{"compound": "PbSbY2Zr2", "space_group": "Imma, No. 74", "method": "HSE06", "formation energy [eV/atom]": -0.78}
{"compound": "BrCl2Ti", "space_group": "P1, No. 1", "method": "BEEF-vdW", "formation energy [eV/atom]": -1.62}
{"compound": "AlNbNi2", "space_group": "P4/mmm, No. 123", "method": "r2SCAN", "formation energy [eV/atom]": -0.44}
{"compound": "Cd6S5Se", "space_group": "P31m", "method": "rev-vdW-DF2", "formation energy [eV/atom]": -0.71}
{"compound": "InLuZn2", "space_group": "Fm-3m, No. 225", "method": "PET-OMat-S (machine-learned potential)", "formation energy [eV/atom]": -0.26}
{"compound": "C2N4NbTi5", "space_group": "Amm2, No. 38", "method": "MACE-MPA-0 (machine-learned potential)", "formation energy [eV/atom]": -0.99}
{"compound": "BeCa3N2O", "space_group": "P4/mmm, No. 123", "method": "RPA@r2SCAN", "formation energy [eV/atom]": -1.68}
{"compound": "HfMo2VC4", "space_group": "P4/mmm", "method": "TM", "formation energy [eV/atom]": -0.33}
{"compound": "ordered LiTe0.25S0.75", "space_group": "P1, No. 1", "method": "r2SCAN", "formation energy [eV/atom]": -1.00}
{"compound": "Sr2NiCu", "space_group": "R3m", "method": "r2SCAN", "formation energy [eV/atom]": -0.04}
{"compound": "MgSe5Sr4", "space_group": "R-3m, No. 166", "method": "PET-OMAD-S (machine-learned potential)", "formation energy [eV/atom]": -1.89}
{"compound": "Cr3MnTa2", "space_group": "R-3m, No. 166", "method": "SOGGA", "formation energy [eV/atom]": -0.15}